DFT results

## a-InGaO (In:Ga = 1:5), Ga atom (neighbours O at 1.81, 1.86, 1.86 and 1.90 Å; H at 2.18 Å; nearest metal Ga at 2.93 Å; 2.18 Å from the defect) at interstitial H (charge 0; as H on metal; nearest metals Ga at 2.2 Å, In at 2.8 Å, Ga at 2.8 Å, Ga at 3.0 Å and Ga at 3.1 Å)
HSE06 on r²SCAN geometries results
remark: a learned potential made the glass; the structure isn't a minimum in HSE06; this form is never the stable one in HSE06
s-channel spin population in the atom's projector augmented-wave sphere: -0.007 electrons
p-orbital spin population in the atom's PAW sphere: -0.002 electrons
d-projected spin population within the atomic PAW sphere: 0.012 electrons

## amorphous InGaZnO4 with a low mass density of 4.75 g cm⁻³, O atom (bonded to 2 In and 2 Zn; 2.84 Å from the defect) at an O vacancy holding two H (charge +2; as one H on metal and a hydroxyl; the missing O was bonded to 1 In and 3 Zn; nearest metals Zn at 1.9 Å, In at 1.9 Å, Zn at 2.0 Å, Zn at 3.1 Å and Zn at 3.2 Å)
r2SCAN results
remark: such values missed their lab check; a learned potential made the glass
¹⁷O quadrupole coupling constant (C_Q): 2.04 MHz
quadrupolar asymmetry: 0.55

## aqueous cleavage of the Si-O bond of Si(OH)3-OSO2OH (a cluster model of SiO2 in sulfuric acid) by water, associative reaction in pure water with 3 more waters included explicitly
ωB97M-V/SMD//B3LYP-D4 results
remark: this method missed its lab check
Gibbs energy of activation at 25 °C taken as the largest increase from the reactants or any preceding minimum: 37.5 kJ/mol
log10 k (Eyring, per bond, k in s⁻¹, 25 °C, pure water): 6.2

## Si (elemental silicon) (space group #227), ordered alloy formed by replacing 1 out of every 16 Si atoms with In, cell formula Si15In, SG F-43m, charge 0, shear plane (111), shear direction [11-2], other σij = 0
r2SCAN results
ΔV/V0 at shear strain γ = 21%: -1.6 %
ΔV/V0 at shear strain γ = 24.5%: -2.3 %
ΔV/V0 at shear strain γ = 28%: -3.0 %
ΔV/V0 at shear strain γ = 31.5%: -3.9 %
ΔV/V0 at shear strain γ = 35%: -4.8 %
ΔV/V0 at shear strain γ = 38.5%: -5.8 %

## (-111)-oriented monoclinic HfO2 after surface hydroxylation (2.3 × 10¹⁴ terminal and 2.3 × 10¹⁴ bridging OH groups/cm²), surface Hf atom (bonded to 6 O, and to O of the adsorbate; 1.6 Å below the adsorbate-free surface's top heavy atom) beside the adsorbed product of the step (O)2HfCl2* + H2O → (O)2HfCl(OH)* + HCl (earlier: HfCl4 binds at O-H and loses Cl as HCl, then the grafted group loses Cl as HCl to another O-H), surface concentration Γ = 0.76 nm⁻²
PBEsol ΔSCF on r²SCAN+rVV10 geometries results
remark: its lab check passed, but had no case like this; the product may have lower forms; less sure for a transition metal in a compound
EB(Hf 4f7/2) − EB(substrate Hf 4f7/2): 0.29 eV

## an isolated pair of neutral C and Ge atoms, lowest electronic state found, head-on collision, by centre-of-mass energy
scalar-relativistic r²SCAN results
remark: not checked against measurements
classical turning point at 1 eV: 1.356 Å
classical turning point at 3 eV: 1.295 Å
classical turning point at 10 eV: 1.167 Å
classical turning point at 30 eV: 0.987 Å
classical turning point at 100 eV: 0.746 Å
classical turning point at 300 eV: 0.545 Å

## a 3-layer stack of WS2 in AbA BcB CbC stacking, sites lettered from the bottom, anions in capitals
rev-vdW-DF2 with spin-orbit coupling results
remark: not checked against measurements
⟨φ⟩_2 − ⟨φ⟩_1 (layer averages of the electrostatic potential at the atoms, numbered from the lowest layer): -52.0 mV
⟨φ⟩_3 − ⟨φ⟩_2 (layer averages of the electrostatic potential at the atoms, numbered from the lowest layer): -8.9 mV

## HfO2:(V,N) in the polar Pca2₁ phase, 6.25% cation-site V and 3.12% anion-site N, zero external stress, random alloy modelled by one Hf30V2O62N2 SQS
LDA results
remark: not checked against measurements
ε∞ (mean): 5.45